formula, system, method, remark, ¹⁷O QCC (C_Q) [MHz], η (EFG)
a-InGaZnO4 (cooling rate 3 K/ps), "O atom (bonded to 1 In, 1 Ga and 1 Zn; 1.74 Å from the defect) at interstitial H (charge -1; as a hydroxyl; nearest metals Ga at 2.4 Å, Zn at 2.5 Å, Zn at 2.6 Å, In at 2.7 Å and In at 2.8 Å)", r2SCAN, "such values missed their lab check; a learned potential made the glass; metals trap two of the electrons, and in HSE06 such forms are almost never as stable as charge +1; includes a lasting rearrangement of the glass; the sign means little, as η is near 1", -3.94, 0.95